Calculated properties

Crystal	Space group	measured	Method	Calculated smallest direct gap [eV]
As2O3	No. 56	As2O3 (monoclinic, P21/c): band gap = 4.0 eV	PBE0	4.801